| Crystal | Space group | Case | Method | Remark | Result | observed |
|---|---|---|---|---|---|---|
| (110)-oriented CdO surface | F-43m | 9.1 Å thick layer | PET-OMAD-S (machine-learned potential) | - | surface energy σ 0.83 J m⁻² | CdO (Fm-3m): mean surface energy 0.5 J/m² (rough surface enthalpy from heat of dissolution of powder, heat of solution calorimetry) |
| (110)-oriented tetragonal GdC₂ surface | - | 13.0 Å thick layer | r2SCAN+rVV10 | not the ground state | average DOS within approximately ±0.2 eV of the Fermi level 0.256 states/eV per atom; spin polarisation in the vicinity of the Fermi level -13.99 %; largest local spin magnetic moment μ_spin 6.766 μB | - |